crystal  symmetry  case  functional  remark  result
In-Ga-Zn oxide (amorphous, 4:2:3 metal atomic ratio)  -  O atom (bonded to 1 In, 1 Ga and 2 Zn at 1.84 to 2.41 Å), pristine, quenched model 1  LAK on r²SCAN geometries  such values missed their lab check; a learned potential made the glass; the sign means little, as η is near 1  oxygen-17 quadrupolar coupling C_Q -2.77 MHz
orthorhombic NiSi  Pnma  He bound to the Si vacancy, He with 6 Ni and 4 Si neighbors  r2SCAN  -  lowest of the three local vibrational mode energies of He (host atoms fixed) 43 meV; second-lowest of the three local vibrational mode energies of He (host atoms fixed) 54 meV; ħω_max of the three He modes (fixed host) 54 meV
gas-phase dissociative electron attachment e⁻ + Co(NMe2)2 → Co(NMe2)⁻ + NMe2  -  -  B2GP-PLYP-D3(BJ)//ωB97X-D3(BJ)  not checked against measurements  0 K thermochemical limit for the reaction 2.11 eV
amorphous Al2O3 with 7.2 OH/nm²  -  reaction InCp → In* + C5H5* (InCp = (cyclopentadienyl)indium), 1.11 nm² supercell, gas pressure 10 Pa  transition-state theory on ωB97M-V//r²SCAN+rVV10  r2SCAN+rVV10 missed its lab check on sticking probabilities; a higher saddle may lie on the way; one patch of a glass that a learned potential made; other bonds change too; the adsorbed molecule has a nearly broken bond; the product can fall back, so it assumes a further step that takes 1 s; the slab has a lower form; with estimated vibrations  base-10 logarithm of the per-site net rate in s⁻¹ at 150 °C, assuming no competing reactions -11.0; base-10 logarithm of the per-site net rate in s⁻¹ at 250 °C, assuming no competing reactions -11.4; base-10 logarithm of the per-site net rate in s⁻¹ at 350 °C, assuming no competing reactions -11.6; base-10 logarithm of the per-site net rate in s⁻¹ at 450 °C, assuming no competing reactions -11.7
isolated system of one neutral iron atom and one neutral germanium atom  -  vs. Ecm, classical scattering on the repulsive part of V(r), lowest state found  scalar-relativistic r²SCAN  not checked against measurements  momentum-transfer cross section at 100 eV 3.59 Å²; momentum-transfer cross section at 300 eV 2.24 Å²; momentum-transfer cross section at 1000 eV 1.17 Å²; momentum-transfer cross section at 3000 eV 0.594 Å²
hydroxylated α-cristobalite SiO2(101) with 4.9 single silanols per nm²  -  reaction O-Mo(NtBu)2(NMe2)* + H2O → O-Mo(NtBu)2(OH)* + HNMe2 (co-reactant's ligand exchange; following O-H* + Mo(NtBu)2(NMe2)2 → O-Mo(NtBu)2(NMe2)* + HNMe2; the grafted Mo is bonded to one O of the surface), periodic surface cell, 1.63 nm²  transition-state theory on r²SCAN+rVV10  this method missed its lab check on barriers; the products lie above the transition state  common logarithm of the rate constant in s⁻¹ for the adsorbed reactant to cross the barrier at 400 °C 9.0
amorphous MoO3, OH coverage 4.1 nm⁻² (native MoOx model)  -  reaction Hf(NMe2)4 → Hf(NMe2)3* + NMe2* (Hf(NMe2)4 = tetrakis(dimethylamido)hafnium) at a full inhibitor layer of acetic acid (bound by AcOH + OH* → C2H3O2* + H2O; 4.1 per nm²), less one molecule per cell,, 1.46 nm² supercell, gas pressure 10 Pa  transition-state theory on optB88-vdW//r²SCAN+rVV10  not checked against measurements; from a constrained structure, not a true saddle; its electronic state is in doubt; one patch of a glass that a learned potential made; the reference layer relaxed to a lower form; with estimated vibrations  log10 of the rate constant from the adsorbed state in s⁻¹ at 250 °C 8.1
H/Si0.25Ge0.75(001)-(2×1) (covered except at the reacting site)  -  band of the symmetric Si-H stretch of SiH3 bonded to Si (2 modes per cell) at the reacting site after the step Si2H6(g) → SiH3* + SiH3* (at the two atoms of one dimer (bare Si and bare Si)), supercell cross-section 2.5 nm²  PBEsol  the product may have lower forms  mean length of the bonds involved in the stretch 1.501 Å
gas-phase reaction InMe2(OiPr) + H2O → InMe2(OH) + iPrOH  -  -  r²SCAN-D4//PBE0-D3(BJ)  not checked against measurements; the saddle lies below the separated products; the reactants first form a complex; the barrier from the reactants' complex may be much higher  HTS − ΣH(separated reactants) at 298 K, one step -68.8 kJ mol⁻¹
Ru(CO)5/SiH3N(CH3)2 process 2 Ru(CO)5 (gas) + 3 SiH3N(CH3)2 (gas) -> Ru2Si3 (solid) + 3 CH3NCH2 (gas) + 10 CO (gas) + 6 H2 (gas)  -  -  ωB97M(2) with measured sublimation enthalpies and rev-vdW-DF2's formation energy of the solid  the same calculation in ωB97M-V missed its lab check  enthalpy change of the reaction at 298 K 5.30 eV
m-HfO2 (010) slab in vacuum (P21/c, 6 cation layers)  -  each face with 1 extra O in peroxide form per 26 Å² surface cell  HSE06 on r²SCAN+rVV10 geometries  not checked against measurements  E_surf (mean of both faces, relative to the crystal and free O2 at 0 K) 1.51 J/m²; energy with respect to the bulk monoclinic (P21/c) phase and isolated O2 at 0 K 414.6 meV per cation; oxygen adsorption energy E_ads per adatom in the peroxo configuration, with respect to the clean film and O2 (exothermic if negative) 0.134 eV; magnitude of the vacuum potential step across the slab 0.00 eV; ionization potential change ΔI compared with the bare slab (bulk valence band top to vacuum level, both faces averaged) -0.08 eV
In-Ga-Zn oxide (amorphous, 2:1:1 metal atomic ratio)  -  O atom (bonded to 3 In at 2.05 to 2.11 Å), pristine, quenched model 3  r2SCAN  such values missed their lab check; a learned potential made the glass  oxygen-17 quadrupolar coupling C_Q 5.31 MHz; asymmetry parameter η of the electric field gradient tensor 0.42
porous OSG (SiCOH) with CH3/Si = 2/3 (Si27C18O45H54 cell)  -  reaction Si-O + HBr → Si-Br + H-O of one molecule with one Si-O bond, a single 1.64 Å bond, picked for its low TS energy, between the attacked Si (bound to 3 O, 1 C) and the leaving O (bound to 2 Si, bond angle 128°)  r²SCAN+rVV10  not checked against measurements; the glass is a bond-switching model  ΔE(free molecule + empty glass → pre-reaction complex) -0.34 eV
isolated system of one neutral potassium atom and one neutral xenon atom  -  state: lowest found, energy reference: free atoms  scalar-relativistic MP2  not checked against measurements  interaction energy at a separation of 0.4 Å 3272.3 eV; interaction energy at a separation of 0.45 Å 2390.7 eV; interaction energy at a separation of 0.5 Å 1798.1 eV; interaction energy at a separation of 0.6 Å 1040.2 eV; interaction energy at a separation of 0.7 Å 631.2 eV; interaction energy at a separation of 0.8 Å 411.1 eV
acetic acid adsorbed on hydroxylated monoclinic ZrO2(-111), with 4.5 bridging OH per nm²  -  associative (non-dissociative) adsorption at 0.75 nm⁻²  RPBE-D3//r²SCAN+rVV10  not checked against measurements; at best metastable, as a reacted form is lower in r2SCAN+rVV10; a bond of the surface opens  adsorption energy, negative when adsorption is favourable -1.24 eV
reaction Ti(CH3)2Cp2* → Ti(CH3)Cp2* + CH3* on Si-terminated C54-TiSi2(111) precovered with 8.8 Si per nm²  -  cell cross-section 1.82 nm^2  r²SCAN+rVV10//rev-vdW-DF2  the same calculation in rev-vdW-DF2 missed its lab check on clean surfaces' barriers; the search may have missed a lower arrangement of the layer; the top lies below the separated reactants or products  energy of the activated complex relative to the reactant in the gas phase -0.72 eV; coverage-induced shift of the transition-state energy from its clean-surface value, both relative to the gas phase -0.09 eV
an isolated pair of neutral C and Rb atoms  -  lowest electronic state found, head-on collision, by centre-of-mass energy  scalar-relativistic ωB97M-V  not checked against measurements  minimum interatomic separation R_min in a collision at 1000 eV 0.390 Å; minimum interatomic separation R_min in a collision at 3000 eV 0.2417 Å
Y substituting for Al paired with O substituting for N at the 180° domain wall on (11-20) in wurtzite AlN  -  armchair inversion domain wall, net defect charge +1, positions (0.333, 0.667, 0) and (-0.333, 0.333, 0) in the non-polar parent unit cell, 107 Å² of wall per defect pair  HSE06 on r²SCAN+rVV10 geometries  not checked against measurements; uncorrected for its images' field, which can attract the wall  defect–domain-wall binding energy (positive = attractive) 0.124 eV; abs(E_domain 1 − E_domain 2) of the defect 0.000 eV
gas-phase electron-impact dissociative ionization e + HfF4(AsH3) → HfF4⁺ + AsH3 + 2e  -  -  PBE0-D3(BJ)//ωB97X-D3(BJ)  not checked against measurements  0 K thermochemical limit for the reaction 14.18 eV
H-doped Σ3 (111)[1-10] coherent twin grain boundary of fcc Cu  -  number of solute atoms per unit GB area = 1.51 nm⁻²  RPBE  the same calculation in r2SCAN missed its lab check; the solute's site lies off the boundary plane  solute segregation energy from its most stable site in bulk Cu to the most favourable segregation site (negative for exothermic segregation) 0.00 eV
ZrCl4 on GaN(0001) with 75% of top Ga sites capped by NH2 and 25% by NH3  -  associative (non-dissociative) adsorption at 0.95 nm⁻²  r²SCAN+rVV10  not checked against measurements; the slab has an unscreened polarization field  adsorption energy, negative when adsorption is favourable -1.69 eV
the fcc Cu(111) / D513 Cu2Al3(11-20) junction  -  listed from the bottom up, matched at 20:3 surface cells, strained by up to 1.6%, each crystal's close-packed rows turned from the last one's by 13°  r2SCAN  an idealized interface  net charge per unit area of the bottom Cu from Bader analysis -4.3 e/nm²; net areal Bader charge of the upper Cu2Al3 layer 4.3 e/nm²
electron-impact ion-pair formation from gas-phase AlCl2(NSi2H6) giving rearranged AlCl(NSi2H6)⁺ and Cl⁻  -  -  r²SCAN-D4//ωB97X-D3(BJ)  not checked against measurements  0 K thermochemical limit for the reaction 8.31 eV
ZrO2:Si (Pca2₁, Si on 6.25% of cation sites)  -  epitaxial constraint: polar phase (001), biaxial strain -2%, orientation of lowest energy for this phase, 1 SQS, Zr30Si2O64  PBEsol  not checked against measurements  shortest lattice parameter of the pseudocubic cell 4.938 Å; median of the three pseudocubic lattice parameters 5.107 Å; length of the longest pseudocubic cell edge 5.184 Å